First-principles data

Al4Co3Ag in No. 123 | DFT-r2SCAN | elastic stiffness c33: 167.8 GPa | elastic stiffness c44: 97.24 GPa | ν (Hill average): 0.286 | speed of sound (longitudinal, polycrystalline): 6.352 km/s | transverse wave speed cT in a polycrystalline solid: 3.475 km/s | Debye temperature from elastic constants: 497.5 K